Calculated properties

According to r2SCAN+rVV10, polar orthorhombic (Pca21) HfO2 with Pr on 6.25% of the cation sites and compensating vacancies on 1.56% of the O sites (zero stress, single Hf30Pr2O63 SQS cell, homogeneous polarization switching with polar and spacer layers interchanged) (remark: not checked against measurements) has an E_reversed − E_initial (dopants fixed in place) of 26.2 meV per formula unit and a ½ΔP on switching, c-axis component of 48.0 μC cm⁻².
At the PBEsol level, cation–anion codoped Pca2₁ ZrO2 (Ta on 6.25% of cation sites, N on 3.12% of anion sites) (zero stress, single Zr30Ta2O62N2 SQS cell, homogeneous polarization switching with polar and spacer layers interchanged) (remark: not checked against measurements) shows an E_reversed − E_initial (dopants fixed in place) of 12.6 meV per formula unit and a ½ΔP on switching, c-axis component of 55.1 μC cm⁻².
According to LDA, titanium-doped Hf0.75Zr0.25O2 in the polar Pca2_1 phase, Ti on 3.12% of cation sites (zero stress, single Hf23Zr8TiO64 SQS cell, homogeneous polarization switching with polar and spacer layers interchanged) (remark: not checked against measurements) has an E_reversed − E_initial (dopants fixed in place) of -0.4 meV per formula unit and a ½ΔP on switching, c-axis component of 57.2 μC cm⁻².
According to r2SCAN+rVV10, polar orthorhombic HfO2 (space group Pca2_1) with 6.25% of the cations replaced by Sc and 6.25% by V (zero stress, single Hf28Sc2V2O64 SQS cell, homogeneous polarization switching with polar and spacer layers interchanged) (remark: not checked against measurements) has an E_reversed − E_initial (dopants fixed in place) of -4.0 meV per formula unit and a ½ΔP on switching, c-axis component of 45.9 μC cm⁻².